Simulation summary

Crystal & Symmetry & System & Method & Remark & Result & experiment \\
\hline
Ga$_4$In$_2$As$_5$Sb & P3m1 & - & GGA-PBEsol & - & modulus of rigidity (Hill average) 29.38 GPa; Hill-averaged Young's modulus 75.50 GPa; elastic stiffness constant C$_{11}$ 97.60 GPa; elastic stiffness constant C$_{12}$ 40.91 GPa; elastic stiffness constant C$_{13}$ 30.52 GPa; elastic stiffness constant C$_{33}$ 129.1 GPa & - \\
SnB$_2$TiO$_6$ & R$\bar{3}$ & (11$\bar{2}$0) plane strained biaxially by +0.8% & HISS & - & calculated energy gap 3.7 eV & - \\
CaCl2-type RuO$_2$ & - & - & r2SCAN+rVV10 & - & ΔH$_f$ -1.3 eV per atom & RuO2 (P42/mnm): formation enthalpy = -305 kJ/mol \\
AlNbO$_4$ & Pnc2 & uniaxial [100] strain of +0.8% & HSE & - & calculated lowest direct bandgap 5.010 eV; ΔE vs. the undeformed cell 0.674 meV/atom; longitudinal stress in uniaxial tension (+) or compression (−) 2.693 GPa & - \\
Cs$_2$Mg$_2$Si$_2$O$_7$ & P$\bar{3}$1m & - & r²SCAN & doubtful & hole effective mass (harmonic mean over directions) 1.981 m_0 & - \\
BaCu$_2$P$_2$ & P4/nmm & - & HSE & - & ΔH$_f$ -0.6 eV per atom & - \\
ErAlO$_3$ & R$\bar{3}$c & - & r²SCAN & - & lowest Γ-point phonon frequency excluding acoustic modes (imaginary reported as negative) -42.98 cm-1 & - \\
Zn$_2$STe & P3m1 & (11$\bar{2}$0) plane strained biaxially by +1.2% & Stillinger-Weber (force field) & - & lowest Γ-point phonon frequency excluding acoustic modes (imaginary reported as negative) 32.50 cm-1 & - \\
CdGeP$_2$ chalcopyrite & - & (110) plane strained biaxially by -2% & MACE-MPA-0 (machine-learned potential) & - & ΔE vs. the undeformed cell 5.854 meV/atom; ⟨σ$_∥$⟩ (tension positive) -2.025 GPa & - \\
MgBeSi$_2$As$_4$ & I$\bar{4}$ & - & GGA-PBEsol & - & Debye temperature Θ$_D$ from the average sound velocity 378.9 K & - \\
In$_4$Bi$_3$P & P$\bar{4}$3m & - & LDA & - & mixing energy relative to InP and InBi in the F$\bar{4}$3m structure 48.91 meV/atom & - \\
TaCo$_2$Ga & Fm$\bar{3}$m & (001) plane strained biaxially by -2.4% & r²SCAN & without LO-TO splitting & highest-frequency Γ mode without LO–TO splitting 250 cm-1 & - \\
ZnWSe$_4$ & C2/c & at 1.5 GPa & rVV10 & - & average volume per atom 25 Å3/atom & - \\
CdZn$_3$W$_4$O$_{16}$ & P2 & biaxially strained by +2% in the (100) plane, cell otherwise fixed & HISS & - & calculated lowest direct bandgap 5.282 eV & - \\
MgScSn$_2$ & P4/mmm & - & MACE-MPA-0 (machine-learned potential) & without LO-TO splitting & highest-frequency Γ mode without LO–TO splitting 220 cm-1 & - \\
Sr$_2$TeI$_2$ & P$\bar{3}$m1 & (0001) plane strained biaxially by +1% & r2SCAN+D3(BJ) & - & ΔE vs. the undeformed cell 0.957 meV/atom; ⟨σ$_∥$⟩ (tension positive) 0.360 GPa & - \\